Computed values

Cu5NiLa2 [Cmcm] by r2SCAN => reflectance (450 nm) 54 %, reflectance (550 nm) 56 %, reflectance (633 nm) 61 %, reflectance (650 nm) 61 %
C12H21NO3S [P21] by r2SCAN+rVV10 shifted to the HSE06 gap => onset of direct absorption at 1 per μm 6.31 eV, theoretical onset above band gap 0.13 eV, onset of direct absorption at 10 per μm 6.58 eV, direct absorption at 589 nm 0.00 per μm, efficiency of an ideal solar cell 0.5 μm thick by direct absorption 0.0 %
Y3GeOS [P21/m] by r2SCAN => plasma frequency 2.31 eV, rms Fermi velocity 4.08 ×10⁵ m/s, resistivity times mean free path 39.3 ×10⁻¹⁶ Ω m², lowest plasma frequency 1.80 eV, highest plasma frequency 2.56 eV, resistivity times mean free path along best axis 33.1 ×10⁻¹⁶ Ω m²
NpPaK2Se4 [P2/m] by r2SCAN+rVV10 => mean Bader charge (K) 0.79 e, mean Bader charge (Pa) 1.94 e, mean Bader charge (Np) 1.71 e, mean Bader charge (Se) -1.31 e
C4H8N2NiO6 [P21/c] by r2SCAN+U+rVV10 => energy of formation -0.8 eV per atom
C16H22N4NiO10S2 [P-1] by r2SCAN+rVV10 shifted to the HSE06 gap => refractive index at long wavelengths 1.71, electronic permittivity 2.94, refractive index at 589 nm 1.75, birefringence at long wavelengths 0.159, birefringence at 589 nm 0.187, Abbe number 25
BaMg2(AsO4)2 [R-3] by r2SCAN => bulk modulus 65 GPa
ScBeRbSe3 [P21/m] by r2SCAN+rVV10 => hole mass (along b) 0.25 m_e, hole mass (at 7° from a) 3.9 m_e, hole mass (at 7° from the normal to the ab plane) 19 m_e
Cu5MgSc4 [P4/mmm] by r2SCAN => reflectance (450 nm) 34 %, reflectance (550 nm) 48 %, reflectance (633 nm) 53 %, reflectance (650 nm) 55 %
CaCuAuGe2 [I-4m2] by r2SCAN => energy of formation -0.4 eV per atom
InHf2 [I4/mmm] by r2SCAN (remark: metallic, and in good metals electrons carry most of the heat) => bulk over shear modulus 2.71, longitudinal sound speed 3.79 km/s, transverse sound speed 1.88 km/s, mean sound speed 2.11 km/s, Debye temperature 225 K, minimum lattice thermal conductivity 0.54 W/(m K)
PtRuZr2Sb2 [I-42d], Mössbauer signal from 121Sb nuclei by r2SCAN => isomer shift against InSb (Sb) 2.37 mm/s, quadrupole coupling (Sb) 4.51 mm/s, field gradient Vzz (Sb) -10.3 ×10²¹ V/m², field gradient's asymmetry (Sb) 0.76
PdBa2S3 [Immm] by r2SCAN+rVV10 => electrons per atom (filled shells, Ba 5p) 6.0, band centre from the Fermi level (filled shells, Ba 5p) -11.88 eV, electrons per atom (filled shells, Pd 4d) 9.0, band centre from the Fermi level (filled shells, Pd 4d) -2.37 eV, electrons per atom (filled shells, S 3p) 5.1, band centre from the Fermi level (filled shells, S 3p) -1.84 eV
PtRu3Y2Si4 [P-4m2] by r2SCAN => electrons per atom (filled shells, Si 3p) 2.8, band centre from the Fermi level (filled shells, Si 3p) -3.93 eV
ErAuO3 [P21/m] by r2SCAN shifted to the HSE06 gap (remark: 4f levels left out) => theoretical onset above band gap 0.42 eV, onset of direct absorption at 10 per μm 3.63 eV, direct absorption at 589 nm 0.00 per μm, efficiency of an ideal solar cell 0.5 μm thick by direct absorption 4.6 %
Cu2AgCsBr4 [I222] by r2SCAN+rVV10 => mean Bader basin volume (Cs) 36.3 Å³, mean Bader basin volume (Ag) 23.5 Å³, mean Bader basin volume (Cu) 18.6 Å³, mean Bader basin volume (Br) 35.7 Å³